Computed values

Crystal; System; Theory; Remark; Log10 of the net rate per site in s⁻¹, ignoring competing reactions (250 °C); Log10 of the net rate per site in s⁻¹, ignoring competing reactions (400 °C); Log10 of the net rate per site in s⁻¹, ignoring competing reactions (550 °C)
amorphous SiO2 with 4.1×10¹⁴ OH/cm²; "reaction O-H* + MoOCl4 → O-MoOCl3* + HCl at a full inhibitor layer of butylphosphonic acid (bound by BuPO3H2 + OH* → PC4H10O3* + H2O; 3.4 per nm²), less one molecule per cell,, supercell area 1.45 nm², p_gas = 10 Pa"; transition-state theory on HSE06-D3(BJ)//r²SCAN+rVV10; "not checked against measurements; one patch of a glass that a learned potential made; the slab has a lower form; with estimated vibrations"; -8.8; -6.4; -5.4